DFT results

We ran r²SCAN on LaGdZn₂Sb₂O₂ in P4mm, no. 99 and found that its hole mass (in the ab plane) is 0.24 m_e and its hole mass (along c) is 1.7 m_e.

We ran r²SCAN on FrBi(CO₃)₂ in C2/c, no. 15 and found that its formation energy is -1.6 eV/atom.

When Cd₂OS in I4̄2d, no. 122 is calculated with r²SCAN, the bulk modulus is 81 GPa.

When Zr9Mo4Si in P63/mmc is calculated with r²SCAN, the interband ε2 (3 eV) is 19 and the interband ε2 (5 eV) is 10.